Calculated properties

Within r²SCAN, SrPbSiO4 (space group P2_12_12_1, No. 19) is found to have a Kurtz–Perry effective second-harmonic generation coefficient d_KP of 1.50 pm/V, a maximum SHG coefficient d for parallel pump and harmonic polarizations of 2.05 pm/V and a nonlinear optical Miller delta δ_M of 0.064 pm/V. Within r²SCAN, SrLaPSe (space group R3m, No. 160) is found to have a Kurtz–Perry effective second-harmonic generation coefficient d_KP of 9.81 pm/V, a maximum SHG coefficient d for parallel pump and harmonic polarizations of 13.7 pm/V and a nonlinear optical Miller delta δ_M of 0.038 pm/V. Within r²SCAN, Mg2InTaN4 (space group I-42m, No. 121) is found to have a Kurtz–Perry effective second-harmonic generation coefficient d_KP of 7.24 pm/V, a maximum SHG coefficient d for parallel pump and harmonic polarizations of 9.90 pm/V and a nonlinear optical Miller delta δ_M of 0.092 pm/V. Cu4TiTe4 (space group I-42m, No. 121) was studied in r²SCAN, where its Kurtz–Perry effective second-harmonic generation coefficient d_KP equals 125 pm/V, its maximum SHG coefficient d for parallel pump and harmonic polarizations equals 170 pm/V and its nonlinear optical Miller delta δ_M equals 0.098 pm/V. Within r²SCAN, La3SiO2N3 (space group Fmm2, No. 42) is found to have a Kurtz–Perry effective second-harmonic generation coefficient d_KP of 2.36 pm/V, a maximum SHG coefficient d for parallel pump and harmonic polarizations of 5.02 pm/V and a nonlinear optical Miller delta δ_M of 0.016 pm/V. lanthanum pyrosilicate (space group P1, No. 1) was studied in r²SCAN, where its Kurtz–Perry effective second-harmonic generation coefficient d_KP equals 0.67 pm/V, its maximum SHG coefficient d for parallel pump and harmonic polarizations equals 1.21 pm/V and its nonlinear optical Miller delta δ_M equals 0.047 pm/V. Sn6SiO8 (space group P6_3mc, No. 186) was studied in r²SCAN, where its Kurtz–Perry effective second-harmonic generation coefficient d_KP equals 3.64 pm/V, its maximum SHG coefficient d for parallel pump and harmonic polarizations equals 7.60 pm/V and its nonlinear optical Miller delta δ_M equals 0.052 pm/V. ZnIn2SeS3 (space group P1, No. 1) was studied in r²SCAN, where its Kurtz–Perry effective second-harmonic generation coefficient d_KP equals 19.4 pm/V, its maximum SHG coefficient d for parallel pump and harmonic polarizations equals 29.7 pm/V and its nonlinear optical Miller delta δ_M equals 0.163 pm/V. Within r²SCAN, beta-KBiP2Se6 is found to have a Kurtz–Perry effective second-harmonic generation coefficient d_KP of 31.4 pm/V, a maximum SHG coefficient d for parallel pump and harmonic polarizations of 70.9 pm/V and a nonlinear optical Miller delta δ_M of 0.119 pm/V. Within r²SCAN, zinc tin diphosphide (space group P-4m2, No. 115) is found to have a Kurtz–Perry effective second-harmonic generation coefficient d_KP of 78.1 pm/V, a maximum SHG coefficient d for parallel pump and harmonic polarizations of 107 pm/V and a nonlinear optical Miller delta δ_M of 0.087 pm/V. Hf3GeO8 (space group I-42m, No. 121) was studied in r²SCAN, where its Kurtz–Perry effective second-harmonic generation coefficient d_KP equals 2.15 pm/V, its maximum SHG coefficient d for parallel pump and harmonic polarizations equals 2.94 pm/V and its nonlinear optical Miller delta δ_M equals 0.049 pm/V. magnesium silicon diphosphide (space group Pna2_1, No. 33) was studied in r²SCAN, where its Kurtz–Perry effective second-harmonic generation coefficient d_KP equals 20.2 pm/V, its maximum SHG coefficient d for parallel pump and harmonic polarizations equals 31.3 pm/V and its nonlinear optical Miller delta δ_M equals 0.068 pm/V.